Task: estimate the RPBE on rescaled rev-vdW-DF2 geometries result for Si-terminated hexagonal MoSi2(10-11) with one Mo atom 1.7 Å below the surface replaced by Pd (remark: the same calculation in rev-vdW-DF2 missed its lab check on pure metals).
Answer: substitution energy (Pd taken from solid Pd, Mo returned to solid Mo) 0.67 eV and segregation energy (from the like site 4.6 Å deep, negative if this site is favored) -0.71 eV

Q: What does r2SCAN+rVV10 on rescaled rev-vdW-DF2 geometries give for a single Rh impurity on a subsurface Ni site 1.7 Å deep in ferromagnetic Ni(100) (remark: the same calculation in rev-vdW-DF2 missed its lab check on pure metals)?
A: The substitution energy (Rh taken from solid Rh, Ni returned to ferromagnetic solid Ni) is 0.09 eV and the segregation energy (from the like site 5.2 Å deep, negative if this site is favored) is 0.01 eV.

Q: What does BEEF-vdW on rescaled rev-vdW-DF2 geometries give for the Ag_Ni defect 5.0 Å beneath the Ni/Si-terminated (010) surface of NiSi (axes chosen so that b < a < c) (remark: the same calculation in rev-vdW-DF2 missed its lab check on pure metals)?
A: The substitution energy (Ag taken from solid Ag, Ni returned to ferromagnetic solid Ni) is 2.50 eV.

Task: estimate the BEEF-vdW on rescaled rev-vdW-DF2 geometries result for Ru-substituted NiAl(100) (Al-terminated, one Al → Ru, site depth 5.7 Å) (remark: the same calculation in rev-vdW-DF2 missed its lab check on pure metals; the clean slab may be magnetic).
Answer: substitution energy (Ru taken from solid Ru, Al returned to solid Al) 2.04 eV

Task: estimate the PBEsol on r2SCAN geometries result for Sn at an Ta site in a-Ir45Ta55 (avg. over sites) (remark: not checked against measurements; a learned potential made the glass; only 2 sites gave a value).
Answer: substitution energy (against bulk Sn and bulk Ta) 0.84 eV

Q: What does r²SCAN give for Mg at an W site in a-W64B20N16 (avg. over sites) (remark: not checked against measurements; a learned potential made the glass)?
A: The substitution energy (against bulk Mg and bulk W) is 0.77 eV.

Q: What does RPBE on rescaled rev-vdW-DF2 geometries give for scandium replacing one silicon atom 2.8 Å beneath the C54-phase TiSi2(131) surface terminated by silicon and titanium (lattice constants ordered a < b < c) (remark: the same calculation in rev-vdW-DF2 missed its lab check on pure metals)?
A: The substitution energy (Sc taken from solid Sc, Si returned to solid Si) is 0.97 eV and the segregation energy (from the like site 4.6 Å deep, negative if this site is favored) is -0.12 eV.

Q: What does rev-vdW-DF2 give for W substituted for one N atom 2.1 Å below the TiN(100) surface (W does not stay on-site when relaxed) (remark: this method missed its lab check on pure metals; run without spin, though it may be magnetic; metastable, as a structure with a displaced host atom lies over 1 eV lower)?
A: The substitution energy (W taken from solid W, N returned to gaseous NH3 minus 3/2 H2) is 11.39 eV and the segregation energy (from the like site 4.3 Å deep, negative if this site is favored) is 0.31 eV.

Task: estimate the rev-vdW-DF2 result for H substituting for one Ru atom 3.9 Å beneath the stepped Ru(10-15) surface (H at the side of the vacancy, vacancy formation included) (remark: this method missed its lab check on pure metals).
Answer: substitution energy (H taken from gaseous ½ H2, Ru returned to solid Ru) 2.56 eV

Task: estimate the rev-vdW-DF2 result for one hydrogen atom incorporated in MnP-type RhSi at the silicon lattice site 1.4 Å below the (011) surface terminated by silicon (b < a < c, H at a side of the vacated site, vacancy formation included) (remark: this method missed its lab check on pure metals).
Answer: substitution energy (H taken from gaseous ½ H2, Si returned to solid Si) 2.41 eV and segregation energy (from the like site 4.2 Å deep, negative if this site is favored) -0.16 eV

Q: What does RPBE on r2SCAN geometries give for Bi on Ru's site in amorphous Ru50Ti50 (mean over sites) (remark: not checked against measurements; a learned potential made the glass)?
A: The substitution energy (against bulk Bi and bulk Ru) is 1.45 eV.

Q: What does RPBE on rescaled rev-vdW-DF2 geometries give for Pd-substituted Nb(110) (one host atom replaced in the top layer) (remark: the same calculation in rev-vdW-DF2 missed its lab check on pure metals)?
A: The substitution energy (Pd taken from solid Pd, Nb returned to solid Nb) is -1.10 eV and the segregation energy (from the like site 4.6 Å deep, negative if this site is favored) is -0.28 eV.

Q: What does r²SCAN give for Pt at an Ni site in a-Ni50Zr50 (avg. over sites) (remark: not checked against measurements; a learned potential made the glass; only 2 sites gave a value)?
A: The substitution energy (against bulk Pt and bulk Ni) is -1.41 eV.

Task: estimate the RPBE on r2SCAN geometries result for Y at an Ru site in a-Ru46W28N26 (avg. over sites) (remark: not checked against measurements; a learned potential made the glass; the glass settled further at some sites; only 2 sites gave a value).
Answer: substitution energy (against bulk Y and bulk Ru) -0.34 eV

Q: What does r²SCAN give for Bi at an Ta site in a-Ru37Ta37N26 (avg. over sites) (remark: not checked against measurements; a learned potential made the glass; only 2 sites gave a value)?
A: The substitution energy (against bulk Bi and bulk Ta) is 3.29 eV.

Q: What does r2SCAN+rVV10 on rescaled rev-vdW-DF2 geometries give for one Sn atom filling a single Ti vacancy 5.1 Å beneath the Si/Ti-terminated (210) facet of TiSi (axes labelled so that b < c < a) (remark: the same calculation in rev-vdW-DF2 missed its lab check on pure metals)?
A: The substitution energy (Sn taken from solid α-Sn, Ti returned to solid Ti) is 4.89 eV.